DFT results

r2SCAN+rVV10 predicts that Ca2As (space group Cmcm) has a ΔHf of -1.09 eV per atom.